DFT results

TaNbW2Se8 [Pmm2], -1.6% biaxial strain in the (010) plane by GFN1-xTB (tight binding) → electronic density of states near the Fermi level (within about 0.4 eV) 0.497 states/eV per atom, total energy per atom referenced to zero strain 5.216 meV per atom, avg. in-plane stress (+ = tension) -2.719 GPa
TaNb₃Te₈ [P2/m] by LDA (VWN) → electronic density of states near the Fermi level (within about 0.4 eV) 0.655 states/eV per atom
MgCo₆Ge₆ [P6/mmm], under uniaxial strain of +1.2% in the [112̄0] direction by DFT-PBEsol → electronic density of states near the Fermi level (within about 0.4 eV) 0.627 states/eV per atom, total energy per atom referenced to zero strain 1.360 meV per atom, stress along the uniaxial loading direction (positive for tension) 3.098 GPa
TiCoTe₄ [P2/m] by DFT (LDA) → electronic density of states near the Fermi level (within about 0.4 eV) 0.758 states/eV per atom
KLaCrO₄ [Cmmm], ferromagnetic by DFT-PBEsol → electronic density of states near the Fermi level (within about 0.4 eV) 0.370 states/eV per atom, spin polarization near the Fermi level 98.05 %, max. atomic spin moment m_s 1.826 μ_B
La₂ScIn₉ [P3̄m1] by DFT-PBEsol → electronic density of states near the Fermi level (within about 0.4 eV) 0.481 states/eV per atom
Au2V3S6Te [P-62m], on the lattice of Ag2V3S6Te by WC (remark: doubtful: the average over energy may be far from the value at the Fermi level itself, and can even change the other way) → electronic density of states near the Fermi level (within about 0.4 eV) 0.448 states/eV per atom
Mn₂FeTe₃ [R3̄c], (0001) in-plane biaxial strain of +3%, no out-of-plane cell relaxation by DFT-PBEsol (remark: doubtful) → electronic density of states near the Fermi level (within about 0.4 eV) 1.026 states/eV per atom, spin polarization near the Fermi level -38.20 %, total energy per atom referenced to zero strain 10.83 meV per atom
Mo₃ReS₄Te₄ [Pm], +2.4% biaxial strain parallel to (001) by DFT-r2SCAN → electronic density of states near the Fermi level (within about 0.4 eV) 0.353 states/eV per atom
AuSbAsCl [P3m1], at 2 GPa by PBE+D3(BJ) → electronic density of states near the Fermi level (within about 0.4 eV) 0.425 states/eV per atom
YMn₃Nb₃Ge₆ [P6mm], +1.6% biaxial strain parallel to (0001) by DFT-r2SCAN → electronic density of states near the Fermi level (within about 0.4 eV) 0.553 states/eV per atom, spin polarization near the Fermi level -8.84 %, max. atomic spin moment m_s 2.994 μ_B
Zr₂TiMoS₈ [P2/m], under uniaxial strain of +1% in the [100] direction by rev-vdW-DF2 → electronic density of states near the Fermi level (within about 0.4 eV) 0.406 states/eV per atom, total energy per atom referenced to zero strain 0.786 meV per atom, stress along the uniaxial loading direction (positive for tension) 1.334 GPa
HfZr2TaSe8 [R3m], at 4 GPa by DFT-PBE → electronic density of states near the Fermi level (within about 0.4 eV) 0.402 states/eV per atom
Ag₅Zn₈ [I4̄3m], under uniaxial strain of -1.5% in the [111] direction by DFT-PBEsol (remark: doubtful) → electronic density of states near the Fermi level (within about 0.4 eV) 0.194 states/eV per atom, total energy per atom referenced to zero strain 0.850 meV per atom
TaNbTiN₃ [P6̄m2], under uniaxial strain of -1% in the [112̄0] direction by DFT-PBE → electronic density of states near the Fermi level (within about 0.4 eV) 0.357 states/eV per atom, total energy per atom referenced to zero strain 1.700 meV per atom, stress along the uniaxial loading direction (positive for tension) -5.176 GPa
Pt₄Au₃Ag₂Sn₃ [P3̄m1], pressurized to 3 GPa by DFT-PBEsol → electronic density of states near the Fermi level (within about 0.4 eV) 0.397 states/eV per atom